First-principles data

| compound | system | functional | remark | result |
|---|---|---|---|---|
| bare Mo(110) | Cl atom (in BCl2; bonded to B, and to Mo of the surface) of the adsorbed product of the step BCl3 → BCl2* + Cl*, coverage 0.89 per nm² | r2SCAN ΔSCF on r2SCAN+rVV10 geometries | its lab check passed, but had no case like this; the product may have lower forms | Cl 2p3/2 XPS peak position on a Fermi-referenced binding-energy scale calibrated with one measured line 199.25 eV |
| bare RuAl(110) | Cl atom (in ClSi; bonded to Si) of reacted Si2Cl6 (split into Cl3Si2 (on Ru) and 3 × Cl (on Al and Ru)), coverage 1.00 per nm² | r2SCAN ΔSCF on r2SCAN+rVV10 geometries | its lab check passed, but had no case like this; other products may be lower | Cl 2p3/2 XPS peak position on a Fermi-referenced binding-energy scale calibrated with one measured line 199.41 eV |
| Ir(111) (clean surface) | Cl atom (bonded to B, and to Ir of the surface; one of 2 alike) of intact adsorbed BCl3, coverage 0.98 per nm² | RPBE ΔSCF on r2SCAN+rVV10 geometries | its lab check passed, but had no case like this; at best metastable, as a reacted form is lower | Cl 2p3/2 XPS peak position on a Fermi-referenced binding-energy scale calibrated with one measured line 198.73 eV |
| amorphous Al2O3 with 7.2 F atoms/nm² | Cl atom (bonded to B, and to Al of the surface; Cl-B 1.88 Å, Cl-surface Al 2.59 Å) of intact adsorbed BCl3, coverage 0.90 per nm² | HSE06 ΔSCF on r2SCAN+rVV10 geometries | its lab check passed, but had no case like this; one small patch, and a learned potential made the glass; the surface is metastable, as it has a lower form; partly dissociated, with a bond stretched by over 18%; at best metastable, as a reacted form is lower; a bond of the surface opens | Cl 2p3/2 binding energy (referenced to the vacuum level of the adsorbate-free surface, calibrated to one measured line) 206.07 eV |
| 1 ML H(fcc)/Ru(0001) | Cl atom (bonded to 3 Ru of the surface) of adsorbed atomic Cl, coverage 0.99 per nm² | PBEsol ΔSCF on r2SCAN+rVV10 geometries | - | Cl 2p3/2 XPS peak position on a Fermi-referenced binding-energy scale calibrated with one measured line 198.55 eV |
| α-cristobalite SiO2(101) surface with 4.9 F atoms per nm² | Cl atom (bonded to Zr; one of 4 alike) of intact adsorbed ZrCl4, coverage 0.61 per nm² | HSE06 ΔSCF on r2SCAN+rVV10 geometries | its lab check passed, but had no case like this | Cl 2p3/2 binding energy (referenced to the vacuum level of the adsorbate-free surface, calibrated to one measured line) 205.24 eV |